## baddeleyite-type HfO2, Mo interstitial, spin-1/2 center with charge +1 and roughly C1 symmetry
PBEsol on HSE06 geometries results
net spin on all the Hf atoms: 0.06 electrons
net spin on all the Mo atoms: 0.72 electrons
net spin on all the O atoms: 0.22 electrons